First-principles data

| compound | space group | case | method | remark | result |
|---|---|---|---|---|---|
| TiV5Cr2 | I4/mmm | - | GGA-PBEsol | - | volume per atom 12.8 Å3/atom |
| CrRh2Pb | I4/mmm | +1% (001) biaxial strain | PBEsol+SOC | - | computed electronic band gap 0.00 eV |
| Cd4Se3Te | Cm | +2.4% (100) biaxial strain | vdW-DF-cx | - | effective mass of electrons 0.06 m_0 |
| MnFe2Al | F-43m | - | r²SCAN | not the ground state | volume per atom 12.6 Å3/atom |